{"compound": "VPdAl2", "space_group": "P4/mmm, No. 123", "method": "PBEsol", "electronic DOS in a window of about ±0.2 eV centered on the Fermi energy [states/eV per atom]": 0.700, "mean Fermi speed [10⁵ m/s]": 3.201, "Hill shear modulus [GPa]": 68.74, "Young's modulus (Voigt–Reuss–Hill average) [GPa]": 180.3, "elastic stiffness coefficient c11 [GPa]": 244.0, "elastic stiffness coefficient c12 [GPa]": 99.00}
{"compound": "TiGeO4", "space_group": "I41/a, No. 88", "method": "HSE06", "theoretical minimum vertical band gap [eV]": 4.346}
{"compound": "Al2In2P3As", "space_group": "P3m1", "method": "BEEF-vdW", "softest optical mode frequency at q = 0 (negative if unstable) [cm⁻¹]": 46.70}
{"compound": "Mo2RuCu", "space_group": "P4mm, No. 99", "method": "PBEsol", "mean atomic volume [Å³ per atom]": 14.0}